NiCu2Sn4 (space group C2/m), (010) surface, 10.3 Å film
functional: r²SCAN+rVV10
average DOS within approximately ±0.2 eV of the Fermi level: 0.388 states/eV per atom

Au2 Ho1 (space group I4/mmm), (0 0 1) face, 4.5 Å film
functional: r²SCAN
remark: doubtful
average DOS within approximately ±0.2 eV of the Fermi level: 2.012 states/eV per atom

Ru1 V7 (space group I4/mmm), (1 0 0) face, 4.2 Å film
functional: PBEsol
average DOS within approximately ±0.2 eV of the Fermi level: 1.642 states/eV per atom

BaAuNiSn2 (space group P4/nmm), (100) surface, 7.0 Å film
functional: r²SCAN+rVV10
average DOS within approximately ±0.2 eV of the Fermi level: 0.634 states/eV per atom

La3W2N6 (space group I4/mmm), (101) surface, 11.7 Å film
functional: PBEsol
average DOS within approximately ±0.2 eV of the Fermi level: 0.250 states/eV per atom

Ag1 Cu1 La1 (space group C2/m), (1 0 0) face, 8.1 Å film
functional: HSE06
average DOS within approximately ±0.2 eV of the Fermi level: 0.642 states/eV per atom

Au1 In1 Sn1 (space group F-43m), (1 1 0) face, 7.0 Å film
functional: PBEsol
average DOS within approximately ±0.2 eV of the Fermi level: 0.607 states/eV per atom

N1 Ni2 Ti6 (space group C2/m), (1 0 0) face, 15.1 Å film
functional: PBEsol
average DOS within approximately ±0.2 eV of the Fermi level: 1.120 states/eV per atom